First-principles data

[HSE06-D3(BJ)//r2SCAN+rVV10] amorphous SiO2 with 4.1 OH per nm², reaction Mo(cht)(CO)3 → Mo(cht)(CO)2* + CO (Mo(cht)(CO)3 = tricarbonyl(cycloheptatriene)molybdenum) at a full inhibitor layer of trimethoxy(propyl)silane (bound by Si(nPr)(OMe)3 + H* → SiC5H13O2* + CH4O; 2.8 per nm²), less one molecule per cell,, 1.45 nm² cell (remark: not checked against measurements; from a constrained structure, not a true saddle; one patch of a glass that a learned potential made; the slab has a lower form): ETS relative to the separated reactants = 0.58 eV, ETS − EIS, with the adsorbed state as initial state (IS) = 1.58 eV, shift of the transition-state energy by the inhibitor, inhibited less uninhibited surface, each at its best site = 0.01 eV
[ωB97M-V without VV10//ωB97X-D3(BJ)] gaseous FeH2(CO), name: carbonyldihydridoiron (remark: a ground state's spin is unsure): permanent electric dipole moment = 3.23 D
[PBEsol] isolated Cu adatom on W(110) whose top layer contains Mn at a fraction of 1/4 (remark: the added element's arrangement is assumed): nearest-neighbor Mn distance at the lowest-energy site = 2.37 Å, elevation above the unadsorbed surface's outermost atom at the energetically lowest site = 1.70 Å, net atomic charge from Bader analysis at the most stable site = -0.24 e, abs(ms) of the adatom from Hirshfeld partitioning, lowest-energy adsorption site = 0.04 Bohr magnetons
[rev-vdW-DF2] reaction Ni(CH2CHCH2)(Cp)* + H* → Ni(Cp)* + CH3CHCH2* on Si-terminated NiSi2(111) (remark: this method missed its lab check; only an estimate, as no saddle converged): activation energy relative to the separately adsorbed reactants = 1.40 eV
[r²SCAN] cubic O3Y2 in Ia-3, cubic, native O interstitial, minimum-energy configuration at every charge state (remark: the supercell may bias an open shell's anisotropy; not checked against measurements): biaxial strain coefficient of the defect formation energy ((001) plane, tensile positive), lowest value over all orientations, charge state +1, Fermi energy at the valence-band edge = -98 meV/%, max. slope of formation energy vs. (001) biaxial tensile strain across orientational variants of the defect, q = +1, EF = VBM = -42 meV/%, dE_f/dε for uniaxial stress ∥ [110] (ε > 0 in tension, q = +1, EF = E_VBM, min. over orientations) = -75 meV/%, max ∂E_form/∂ε for [110] uniaxial stress, tension positive, maximum taken over orientations, charge state q = +1, εF = VBM = -2 meV/%
[ωB97X-D3(BJ)] gaseous Ti(OOH)I3: magnitude of the dipole moment = 1.99 D
[r²SCAN] amorphous multicomponent oxide with In, Ga and Zn cations in a mole ratio of 2:1:1, Ga atom (bonded to 4 O; 3.49 Å from the defect) at an O vacancy holding two H (charge 0; as two H on metals; the missing O was bonded to 4 In; nearest metals In at 1.9 Å, In at 2.4 Å, In at 2.6 Å, In at 3.5 Å and In at 3.6 Å) (remark: not checked against measurements; a learned potential made the glass; includes a lasting rearrangement of the glass; with the core hole its sign may differ): Ga 1s binding energy shift in the initial-state approximation, relative to the Ga mean in the pristine film = 0.03 eV, change in the atom's initial-state Ga 1s binding energy on introducing the defect = 0.07 eV
[r2SCAN+rVV10] Sc/Cl co-substituted rutile TiO2 (1 Ti-site Sc and 1 O-site Cl per 8 f.u.), most stable ordering identified (Cm), optimized at zero stress, undistorted rutile axes labeled so that a ≤ b (remark: not checked against measurements): a-axis lattice constant = 4.705 Å, b-axis length = 4.709 Å, c = 3.021 Å, V/Z = 33.39 Å3, largest cell-angle deviation Δθ_max from 90° = 3.9 °
[r2SCAN+rVV10//rev-vdW-DF2] the reaction CHCHCHCHC* → CHCCHCHC* + H* on Al-terminated θ-CuAl2(001) (remark: the same calculation in rev-vdW-DF2 missed its lab check): reaction barrier measured from the adsorbed reactant = 0.54 eV
[LAK with a full core hole on r2SCAN geometries] amorphous multicomponent oxide with In, Ga and Zn cations in a mole ratio of 1:2:1, O atom (neighbours Ga at 1.82 Å (which has 4 O), In at 2.06 Å (4 O), In at 2.24 Å (5 O); 3.21 Å from the defect) at an O vacancy (charge +2; the missing O was bonded to 2 Ga and 1 Zn; nearest metals Zn at 2.1 Å, Ga at 2.7 Å, Ga at 2.9 Å, Ga at 3.3 Å and Ga at 3.3 Å), broadened by 1 eV, energy scale aligned to the experimental peak of ZnO (remark: not checked against measurements; a learned potential made the glass; includes a lasting rearrangement of the glass): O K-edge σ_abs at peak 1 of 2 = 0.67 Mb, absolute height of the 2nd of 2 peaks in the oxygen K-edge absorption spectrum = 0.94 Mb
[r2SCAN+rVV10//rev-vdW-DF2] IrSi in Pnma, (111) surface, outer planes as cut: Ir/Si/Ir/Si2 at depths of 0.0/0.8/1.1/1.2 Å, axes: 5.6 × 3.3 × 6.3 Å (remark: not checked against measurements): specific surface energy = 2.35 J/m²
[r2SCAN with semicore states] amorphous multicomponent oxide with In, Ga and Zn cations in a mole ratio of 2:2:1, O atom (bonded to 2 In, 1 Ga and 1 Zn at 2.04 to 2.15 Å), quenched sample no. 1, free of defects (remark: such values missed their lab check; a learned potential made the glass; the sign means little, as η is near 1): C_Q (e²qQ/h) of ¹⁷O = 3.19 MHz
[transition-state theory on rev-vdW-DF2//r2SCAN+rVV10] clean Ru(0001), reaction Hf(NMe2)4 → Hf(NMe2)3* + NMe2* (Hf(NMe2)4 = tetrakis(dimethylamido)hafnium) at a full inhibitor layer of acetylacetone (enol) (bound by Hacac → C5H7O2* + ½ H2; 2.5 per nm²), less one molecule per cell,, 1.57 nm² surface unit cell, gas-phase pressure of 10 Pa (remark: not checked against measurements; from a constrained structure, not a true saddle; other bonds change too; the inhibitors move aside, over an unknown barrier; the product can fall back, so it assumes a further step that takes 1 s; with estimated vibrations): log₁₀ of the net reaction rate per surface site (s⁻¹) at 150 °C, side reactions ignored = -22.9, log₁₀ of the net reaction rate per surface site (s⁻¹) at 250 °C, side reactions ignored = -22.4, log₁₀ of the net reaction rate per surface site (s⁻¹) at 350 °C, side reactions ignored = -22.0
[B2GP-PLYP-D3(BJ)//ωB97X-D3(BJ)] gas-phase dissociative ionization e⁻ + Ru(OMe)3 → Ru(OMe)2 + OCH3⁺ (rearranged) + 2 e⁻ (remark: not checked against measurements): thermodynamic energy threshold E_thr at 0 K = 10.08 eV
[transition-state theory on r2SCAN+rVV10] amorphous HfO2 with 6.7 OH per nm², reaction O-H* + HfCp(NMe2)3 → O-Hf(C5H5)(NMe2)2* + HNMe2 (HfCp(NMe2)3 = (cyclopentadienyl)tris(dimethylamido)hafnium) at a full inhibitor layer of iodoethane (bound by EtI → C2H5* + I*; 1.7 per nm²), 1.19 nm² cell, gas at 10 Pa (remark: not checked against measurements; from a constrained structure, not a true saddle; one patch of a glass that a learned potential made; with estimated vibrations): activation energy of the reaction from the adsorbed state, from the local Arrhenius slope at 250 °C = 0.71 eV, log10(A / s⁻¹) for the reaction from the adsorbed state at 250 °C = 8.1, log10 of the surface reaction rate constant relative to the adsorbed state, k in s⁻¹, T = 250 °C = 1.2, log10 γ (γ = reaction probability per collision) at 250 °C = -8.9
[rev-vdW-DF2] BH2N(CH3)2 on Mo(110): ZPE change on adsorption = -0.01 eV, Bader net charge Q_ads = -0.61 e, change in work function due to adsorption of one adsorbate per 1.12 nm² = -0.72 eV, highest harmonic wavenumber of the adsorbate = 3001 1/cm
[HSE06 ΔSCF on r2SCAN geometries] diamond cubic Si, F in an interstitial position neighboring a substitutional As dopant, charge 0, atom: Si with 1 F at 1.78 Å, 3 Si at 2.37 Å and 1 As at 2.63 Å, 1.8 Å from the defect (remark: such values missed their lab check; one k-point can split like atoms by about 0.3 eV; the frozen core may make Si's shifts 10 to 20% too large): Si 2p core-level shift relative to the perfect crystal = 0.68 eV
[r²SCAN] Y on Ta's site in amorphous Ta4N5, mean over sites (remark: a learned potential made the glass): Y Bader charge = 1.88 e, Bader atomic volume of Y = 12.9 Å3, μ(Y) = 0.0 Bohr magnetons, distance from Y to its nearest neighbor = 2.21 Å
[ωB97M-V//ωB97X-D3(BJ)] the gas-phase dissociative ionization e⁻ + WO2(NH2) → WO2⁺ + NH2 + 2 e⁻ (remark: not checked against measurements): thermodynamic energy threshold E_thr at 0 K = 13.50 eV
[ωB97M-V//ωB97X-D3(BJ)] reaction TaCl(OH)(g) → Ta(OH)(g) + Cl(g) (remark: not checked against measurements; a ground state's spin is unsure): BDE(0 K) = 5.02 eV
[optB88-vdW//rev-vdW-DF2] adlayer of CHC on Al-terminated γ-TiAl(110), surface cell area 1.37 nm² (remark: not checked against measurements): E_form per adsorbate (mean, 0.7 nm⁻², reference states CH4(g), H2(g)) = 2.04 eV, E_form per adsorbate (mean, 2.9 nm⁻², reference states CH4(g), H2(g)) = 2.05 eV, E_form per adsorbate (mean, 4.4 nm⁻², reference states CH4(g), H2(g)) = 2.24 eV, E_form per adsorbate (mean, 5.8 nm⁻², reference states CH4(g), H2(g)) = 2.40 eV, E_form per adsorbate (mean, 7.3 nm⁻², reference states CH4(g), H2(g)) = 2.62 eV
[HSE06+D3(BJ)] singly coordinated O bonded to one Hf near the a-HfO2/monolayer WSe2 interface, 1.3 angstroms inside the HfO2 (amorphous) from interface 1 (remark: one site in one model; this method missed its lab check): Fermi level at the +1/-1 charge-state crossover, relative to the monolayer WSe2 VBM = 0.15 eV
[ωB97M-V/SMD//B3LYP-D4] Si–Si bond cleavage by water in the Si cluster model Si(OH)3-SiH2OH in the aqueous phase, associative pathway in pure water, 3 extra explicit H2O (remark: this method missed its lab check): free energy of the product complex with respect to the isolated reactants at 25 °C = -118.0 kJ/mol
[HSE06] wurtzite GaN in P63mc, vacancy of Ga, charge -2, spin 1/2, about Cs symmetry, nucleus: N with 3 Ga at 1.92 to 1.93 Å, with the most spin: l = 1 component of the spin population in the atom's PAW sphere = 0.543 electrons